Computed values

- LiSbF6 (R-3), Li vacancy: HSE (remark: further charges may be stable) (0/1−) level relative to the valence band maximum 1.15 eV, (0/1−) level's depth below the conduction band minimum 6.61 eV
- Cd3 O2 S1 (Cc, monoclinic), V_Cd defect, 4a position with (x, y, z) = (0.06, 0.23, 0.51): r2SCAN with HSE06 band edges (remark: further charges may be stable) (4+/3+) level relative to the valence band maximum 0.93 eV, (4+/3+) level's depth below the conduction band minimum 0.21 eV, (3+/2+) level relative to the valence band maximum 1.02 eV, (3+/2+) level's depth below the conduction band minimum 0.12 eV, (2+/1+) level relative to the valence band maximum 1.09 eV, (2+/1+) level's depth below the conduction band minimum 0.05 eV
- Mg1 Se4 Zn3 (I-42m, tetragonal), N_Se defect: r2SCAN with HSE06 band edges (remark: further charges may be stable) (0/1−) level relative to the valence band maximum 0.20 eV, (0/1−) level's depth below the conduction band minimum 2.48 eV
- tetradymite-type Bi2Te2Se (R-3m, rhombohedral), V_Se defect: HSE (remark: further charges may be stable) (2+/1+) level relative to the valence band maximum 0.71 eV, (2+/1+) level's depth below the conduction band minimum 0.00 eV, (1+/0) level relative to the valence band maximum 0.71 eV, (1+/0) level's depth below the conduction band minimum 0.00 eV
- wolframite-type ScTaO4 (P2/c), Sc on Ta's site: HSE (remark: further charges may be stable) (3+/2+) level relative to the valence band maximum 0.48 eV, (3+/2+) level's depth below the conduction band minimum 5.34 eV, (2+/0) level relative to the valence band maximum 1.09 eV, (2+/0) level's depth below the conduction band minimum 4.73 eV, (0/1−) level relative to the valence band maximum 1.23 eV, (0/1−) level's depth below the conduction band minimum 4.59 eV
- beta-SeO2 (Pmc21), interstitial H: HSE (remark: further charges may be stable; The perfect crystal gains by a distortion that a defect or a carrier set off in another calculation, so it is probably unstable at 0 K, and these numbers are for the undistorted form) (1+/1−) level relative to the valence band maximum 3.33 eV, (1+/1−) level's depth below the conduction band minimum 1.86 eV
- Cu2 Ga2 S1 Te3 (C2, monoclinic), Mg_Ga defect: HSE (0/1−) level relative to the valence band maximum 0.04 eV, (0/1−) level's depth below the conduction band minimum 1.44 eV
- O6 Sc3 Y1 (Ia-3, cubic), Mg_Sc defect: r2SCAN with HSE06 band edges (0/1−) level relative to the valence band maximum 1.07 eV, (0/1−) level's depth below the conduction band minimum 4.34 eV